Simulation summary

With one-shot HSE06 on r2SCAN+rVV10 orbitals and geometries, we obtain for a freestanding ZrO2 membrane with (-111) faces and 6 cation layers, derived from the monoclinic P21/c polymorph (bare, doped with 1 Al for Zr and 1 F for O per 44 Å² cell, dopants in the middle layers) (remark: not checked against measurements) a ΔE_sol per Al dopant, α-Al2O3 + HF → m-ZrO2 + H2O of 0.544 eV per Al.
Calculations on an isolated slab with 6 metal-atom layers built from bulk antipolar Pbca HfO2 in the (001) orientation (Miller indices referred to a 10.0 × 5.2 × 5.0 Å cell, clean surfaces, 2 Al substituting for Hf and 1 O vacancy per 52 Å² cell, dopants in the central layers) with LDA on r2SCAN+rVV10 geometries (remark: not checked against measurements; the doped film is only metastable) yield an Al solution energy referenced to α-Al2O3 and m-HfO2 of 1.451 eV per Al and a doping-induced change in vacuum-level offset (absolute value) of 0.39 eV.
Calculations on a free-standing (110) film of 6 cation layers cut from rutile (P42/mnm) TiO2 (2×1 cell, bare, doped with 1 Al for Ti and 1 interstitial H per 38 Å² cell, dopants in the middle layers) with one-shot HSE06 on r2SCAN+rVV10 orbitals and geometries (remark: not checked against measurements) yield a solution energy (taking up corundum and H2O and giving off rutile TiO2) of 0.204 eV per Al.